First-principles data

r2SCAN with half a core hole run on amorphous In-Ga-Zn oxide (In:Ga:Zn = 1:1:4), mean spectrum of 8 random O atoms, defect-free, quenched sample 2, 1 eV broadening, energy scale calibrated to ZnO's measured peak (remark: not checked against measurements; a learned potential made the glass) finished: σ_abs at the only O K-edge peak = 1.11 Mb
transition-state theory on rev-vdW-DF2//r2SCAN+rVV10 run on clean (110) surface of molybdenum, reaction Hthd → thd* + H* (by O-H scission; Hthd = 2,2,6,6-tetramethyl-3,5-heptanedione (enol)), 1.54 nm² surface unit cell, gas-phase pressure of 10 Pa (remark: this method missed its lab check on sticking probabilities) finished: Arrhenius activation energy at 250 °C, relative to the adsorbed state = 0.38 eV, log10 of the rate constant from the adsorbed state in s⁻¹ at 250 °C = 9.5, decadic logarithm of the reverse reaction rate constant, k in s⁻¹, at 250 °C = -4.5, log10 of the reactive sticking coefficient at 250 °C = 0.0
HSE run on wurtzite AlN (P63mc), point defect P_i (remark: a lower state may be missing; the host's gap may be too narrow; this method missed its lab check) finished: (+3/+1) transition level above the valence band = 2.05 eV, (+3/+1) transition level below the conduction band = 3.55 eV, (+1/0) donor level above the valence band = 2.59 eV, (+1/0) donor level below the conduction band = 3.01 eV, (0/−1) acceptor level above the valence band = 3.38 eV, (0/−1) acceptor level below the conduction band = 2.21 eV
HSE06 ΔSCF on r2SCAN geometries run on non-crystalline InGaZnO4 formed by cooling at 270 kelvin per picosecond, O atom (neighbours Ga at 1.84 Å (which has 4 O), Ga at 1.95 Å (5 O), In at 2.13 Å (5 O)), sample 3, generated by quenching, no defect introduced (remark: not checked against measurements; a learned potential made the glass) finished: O 1s core-level shift (CLS) from the mean O binding energy in the pristine film = 0.29 eV
ωB97M-V/C-PCM//B3LYP-D4 run on aqueous cleavage of the Si-O bond of Si((CH2)3NH2)(OH)2-OSiH3 (a cluster model of a low-k film or a silane's monolayer) by HF with H3O⁺, 3 additional explicit water molecules, 1 M preassociated etchant, associative pathway (remark: this method missed its lab check; in ωB97M-V/SMD it lies below a neighboring minimum, so is no barrier from that side) finished: G_rel of the 2nd TS (H transfer, 25 °C, reference: reactants at infinite separation) = -26.9 kJ/mol
CCSD(T)//ωB97X-D3(BJ) run on gas-phase dissociative electron attachment e⁻ + tBuOH → tBu + OH⁻, parent molecule: tert-butanol (remark: not checked against measurements) finished: reaction threshold energy from thermochemistry at 0 K = 2.30 eV
rev-vdW-DF2 run on amorphous Si2N2O with 1.7 NH2/nm², 3.4 OH/nm² and 3.4 NH/nm², band of the antisymmetric N-H stretch of NH2 bonded to Si (2 modes per cell), simulation cell of 1.2 nm² (remark: not checked against measurements; one small patch, and a learned potential made the glass) finished: infrared band strength per cell for out-of-plane polarisation = 8.2 km/mol
r2SCAN+rVV10 run on a-SiO2 with 4.1 surface OH sites per nm², band of the O-H stretch of hydrogen-bonded OH bonded to Si (the 3rd highest in wavenumber of 3 such; one mode per cell) at the reacting site before the step O-H* + O-Hf(C5H5)(NMe2)2* → (O)2Hf(C5H5)(NMe2)* + HNMe2 (earlier: HfCp(NMe2)3 binds at O-H and loses NMe2 as HNMe2), simulation cell of 1.5 nm² (remark: one small patch, and a learned potential made the glass) finished: bond length averaged over the stretching bonds = 0.999 Å, bond-projected interatomic force constant in Cartesian coordinates = 32.9 eV/Å², participation of the named motion in the band = 75 %, H···N hydrogen bond distance = 1.76 Å
r2SCAN+rVV10 run on a parallel bilayer of H-MoTe2 in AbA BcB stacking, under a vertical pressure of 2 GPa, sites lettered from the bottom, anions in capitals (remark: not checked against measurements) finished: interlayer separation measured between the facing planes of atoms = 3.302 Å, Δφ (electrostatic potential in vacuum, above minus below) = -80.7 mV, interlayer shear mode of rigid layers = 19.8 cm⁻¹, LB mode frequency (rigid-layer approximation) = 32.3 cm⁻¹, energy splitting of the two highest occupied bands at K = 95 meV, ΔV (electrostatic potential averaged over atomic sites, top layer − bottom layer) = -76.7 mV
r²SCAN run on RuAl (CsCl type) fault set up as an APB on (1 2 1) with shift vector 1/2[1 -1 1] and ending at a shift close to [0.59 -0.59 0.59] (remark: it slid to another displacement vector as it relaxed) finished: r_max of the interstitial voids (to the nearest nucleus) = 1.77 Å
scalar-relativistic CCSD(T) run on an isolated pair of neutral Sb and La atoms, lowest electronic state found, relative to the separate atoms (remark: not checked against measurements; less sure, as one determinant describes the pair poorly) finished: interaction energy at a separation of 0.9 Å = 500.3 eV
binary-encounter-Bethe (BEB) theory on Hartree-Fock orbitals with an ωB97M-V threshold run on gaseous HfH4, name: hafnium tetrahydride (remark: not checked against measurements; Hartree-Fock's electronic state may differ from DFT's) finished: total ionization cross section at an incident electron energy of 12 eV = 0.415 Å², total ionization cross section at an incident electron energy of 15 eV = 1.82 Å², total ionization cross section at an incident electron energy of 20 eV = 3.81 Å², total ionization cross section at an incident electron energy of 30 eV = 5.87 Å², total ionization cross section at an incident electron energy of 50 eV = 6.89 Å², total ionization cross section at an incident electron energy of 70 eV = 6.86 Å²
RPBE-D3//r2SCAN+rVV10 run on benzotriazole adsorbed on fluorinated monoclinic HfO2(-111), with 18.3 F per nm², molecular adsorption, coverage 0.76 nm⁻² (remark: not checked against measurements; the surface is metastable, as it has a lower form; a bond of the surface opens) finished: adsorption energy E_ads (negative = exothermic) = -0.90 eV
r2SCAN+rVV10 run on polar o-HfO2 co-doped on the cation sublattice with Sc (6.25%) and W (3.12%), 0 GPa, Hf29Sc2WO64 quasirandom supercell, single configuration finished: effective coordination of O atoms = 3.4, average length of bonds to O = 2.120 Å
CCSD(T)//ωB97X-D3(BJ) run on the gas-phase dissociative ionization e⁻ + SiH2(vinyl) → SiH2 + C2H3⁺ + 2 e⁻ (remark: not checked against measurements) finished: reaction threshold energy from thermochemistry at 0 K = 11.78 eV
r²SCAN run on As-doped Si3Ge (P-4m2, 1.5×10²¹ cm⁻³, 12.5% of Ge sites substituted), ordered alloy, neutral dopants in a periodic supercell, undoped r2SCAN lattice parameters, without SOC (remark: not checked against measurements; the sampled k-points may miss some valleys) finished: Fermi level position with respect to the conduction band edge (E_F − E_c) = 0.601 eV
ωB97M-V/C-PCM//B3LYP-D4 run on aqueous cleavage of the Ge-O bond of GeH2(GeH3)-OH (a cluster model of germanium) by HF2⁻, plus 3 explicit H2O, etchant conc. 1 M, proceeding associatively (remark: this method missed its lab check; rough, as its top isn't a saddle) finished: activation free energy at 25 °C (largest rise from the reactants or any earlier minimum) = 65.0 kJ/mol, common logarithm of the transition-state theory (TST) rate per bond per second in 1 molar etchant at 25 °C = 1.4
RPBE run on Al2NiSc (Cmcm) (remark: not checked against measurements) finished: ballistic conductance per unit area across the (001) plane = 0.346 ×10¹⁵ S/m², ballistic conductance per unit area across the (100) plane = 0.542 ×10¹⁵ S/m², ballistic conductance per unit area across the (010) plane = 0.402 ×10¹⁵ S/m², ballistic conductance per unit area across the (110) plane = 0.544 ×10¹⁵ S/m², ballistic conductance per unit area across the (101) plane = 0.497 ×10¹⁵ S/m², ballistic conductance per unit area across the (011) plane = 0.396 ×10¹⁵ S/m²
HSE06 + transition-state theory with a kT/h prefactor run on Si_3≡Si• defect near the interface of SiO2 on Si-strained Si0.75Ge0.25(001), 0.8 Å into the Si0.75Ge0.25 from interface 2, total charge 0, reaction: Si• + NH3 → Si-NH2 + H (remark: one path at one site in one model; the bonds that change differ from those named; the released atom ends up bonded, not free; not checked against measurements) finished: log10 of the zero-point-energy-corrected forward reaction frequency in Hz (s⁻¹) at 125 °C = -6.8, log10 of the zero-point-energy-corrected forward reaction frequency in Hz (s⁻¹) at 400 °C = 1.5
harmonic transition-state theory on r2SCAN+rVV10//rev-vdW-DF2 run on *CH3I → *CH3 + *I over Ni(111) (remark: the same calculation in rev-vdW-DF2 missed its lab check on barriers) finished: log10 of the forward rate coefficient in s⁻¹ at 200 °C = 9.9, log10 of the forward rate coefficient in s⁻¹ at 300 °C = 10.5, log10 of the forward rate coefficient in s⁻¹ at 400 °C = 10.9, 300 °C reverse rate constant per site at unit coverages, log10(k/s⁻¹) = -4.8, log10 of the probability of reaction per surface impingement from the gas at 300 °C = 0.0
scalar-relativistic r2SCAN run on isolated system of one neutral neon atom and one neutral indium atom, lowest-energy state found, separate α and β spatial orbitals finished: S² expectation value at an internuclear distance of 1.1 Å = 0.76, S² expectation value at an internuclear distance of 1.2 Å = 0.76, S² expectation value at an internuclear distance of 1.3 Å = 0.76, S² expectation value at an internuclear distance of 1.4 Å = 0.76, S² expectation value at an internuclear distance of 1.5 Å = 0.76, S² expectation value at an internuclear distance of 1.6 Å = 0.76
optB88-vdW//rev-vdW-DF2 run on SiI2OC(CH3)(CHC(CH3)(O))_ads → acac_ads + SiI2_ads on IrSi(011) (Si termination, b < a < c), acac: acetylacetonate (remark: not checked against measurements) finished: energy of reaction with all species adsorbed separately = 0.26 eV
r²SCAN run on amorphous In-Ga-Zn-O (In:Ga:Zn = 1:2:1), In atom (neighbours O at 2.14, 2.17, 2.19, 2.19 and 2.20 Å; nearest metal Zn at 3.10 Å; 1.94 Å from the defect) at an O vacancy (charge +1; the missing O was bonded to 1 In, 2 Ga and 1 Zn; nearest metals Ga at 1.8 Å, In at 1.9 Å, Ga at 2.5 Å, Zn at 2.6 Å and Ga at 3.8 Å) (remark: a learned potential made the glass; this form is never the stable one in HSE06) finished: s contribution to the local spin moment in the PAW sphere = 0.033 electrons, p-projected spin density integrated over the atomic PAW sphere = 0.031 electrons, d contribution to the atomic spin moment inside the PAW sphere = 0.012 electrons
r2SCAN+rVV10 run on Sr-Hf co-doped wurtzite GaN with 12.5% Sr and 12.5% Hf on the cation sites, stress-free, Ga36Sr6Hf6N48 SQS supercell, one configuration, monodomain (remark: not checked against measurements) finished: stiffness matrix element C11 = 251 GPa, stiffness matrix element C12 = 123 GPa, stiffness matrix element C13 = 105 GPa, stiffness matrix element C33 = 259 GPa, stiffness matrix element C44 = 66 GPa
r2SCAN+rVV10 run on bare Rh(111), surface Rh atom (bonded to 9 Rh, and to Si of the adsorbate; 0.1 Å above the adsorbate-free surface's top heavy atom; one of 2 alike) beside intact adsorbed SiCl2, coverage 1.01 per nm² (remark: at best metastable, as a reacted form is lower) finished: smallest bonded Rh–Rh distance = 2.62 Å, Rh-Rh bond length (max) = 2.81 Å, Rh–Si bond length to the adsorbate = 2.26 Å
DD-RSH-CAM run on Si-I, point defect Fe_i (remark: a lower state may be missing; a charge may not be stable; this method missed its lab check) finished: most positive thermodynamically stable charge state = 2 e
ωB97M-V/SMD//B3LYP-D4 run on H2O2-mediated Al–O bond scission in the Al2O3 model cluster Al(OH)F(H2O)-OAl(OH)2(H2O) in water without cleavage of the etchant's O–O bond, 3 extra explicit H2O, [etchant] = 1 M, incoming ligand coordinates to the metal first (remark: this method missed its lab check; the metal has fewer neighbors than in many solids, so may react far more easily than its film; the metal may hold too few waters; ωB97M-V's barriers on metals are below measured ones; forms with a further bridge, which can be much lower, were left out) finished: gas-phase electronic energy term in the Gibbs free energy barrier ΔG‡ at 25 °C = 101.6 kJ/mol, implicit solvation contribution to the free energy barrier at 25 °C = -55.0 kJ/mol, ZPE part of the Gibbs barrier (25 °C) = -3.2 kJ/mol, thermal enthalpy term ΔH‡_therm of the Gibbs energy of activation at 25 °C = -2.6 kJ/mol, entropy correction (-TΔS) to the Gibbs activation energy at 25 °C = 5.0 kJ/mol
rev-vdW-DF2//r2SCAN+rVV10 run on TiCl4 adsorbed on bare amorphous Al2O3, coverage 0.90 per nm², intact (remark: not checked against measurements; one small patch, and a learned potential made the glass; at best metastable, as a reacted form is lower in r2SCAN+rVV10) finished: adsorption energy E_ads (negative = exothermic) = -2.19 eV
harmonic transition-state theory on RPBE//rev-vdW-DF2 run on elementary step Ta(NH2)Br* → Ta(NH)Br* + H* on the N-terminated (10-11) surface of ε-phase TaN finished: log10 of the forward rate coefficient in s⁻¹ at 200 °C = 4.4, log10 of the forward rate coefficient in s⁻¹ at 300 °C = 5.9, log10 of the forward rate coefficient in s⁻¹ at 400 °C = 7.0, 300 °C reverse rate constant per site at unit coverages, log10(k/s⁻¹) = -3.4
HSE06 on r2SCAN geometries run on amorphous In-Zn-O with In:Zn = 1:5, In atom (bonded to 5 O; 3.71 Å from the defect) at an O vacancy holding two H (charge 0; as two H on metals; the missing O was bonded to 3 In; nearest metals In at 2.0 Å, In at 2.3 Å, In at 2.8 Å, Zn at 3.5 Å and Zn at 3.6 Å) (remark: such values missed their lab check, which had only other elements; a learned potential made the glass) finished: ¹¹⁵In C_Q = -209 MHz
ωB97M-V//ωB97X-D3(BJ) run on the gas-phase dissociation MoCl3 → MoCl2 + Cl (remark: not checked against measurements) finished: D_0 = 3.93 eV
HSE06 ΔSCF on r2SCAN+rVV10 geometries run on gaseous tris(diethylamido)gallium (Ga(NEt2)3), C atom (bonded to 2 H, N and C; one of 6 alike), free gas-phase molecule (remark: its lab check passed, but lacked some of these elements) finished: vacuum-referenced C 1s core-level binding energy calibrated against one experimental peak = 290.89 eV, XPS chemical shift of C 1s vs. C bonded to 4 H in CH4(g) = 0.05 eV